Computed values

r2SCAN on HSE06 geometries run on B4 zinc(II) oxide, gallium–silver defect pair (Ga(Zn)–Ag(Zn)), charge +1, spin 1/2, about C1 symmetry, nucleus: Zn with 4 O at 1.96 to 1.99 Å, 3.07 Å from the atom with the most spin finished: eQV_zz/h (⁶⁷Zn) = -6.67 MHz, Voronoi atomic spin population ρ = 0.008 electrons